Calculated properties

Within DFT (LDA), Mg and Hf co-doped wurtzite AlN (8.33% and 8.33% of cation sites, respectively) ((0001) film at +3% biaxial strain, one quasi-random Al40Mg4Hf4N48 cell) (remark: the same calculation in r2SCAN+rVV10 missed its lab check) is found to have a kt^2 of 30.0 %.
monoclinic ZrO2, space group P21/c, doped with scandium (6.25% of cation sites) and containing 1.56% compensating oxygen vacancies (stress-free, one quasi-random Zr30Sc2O63 cell) was studied in DFT (r2SCAN) (remark: not checked against measurements), where its shortest edge length of the pseudo-cubic unit cell equals 5.159 Å, its intermediate pseudo-cubic cell parameter equals 5.212 Å and its long-axis lattice parameter of the pseudocubic cell equals 5.330 Å.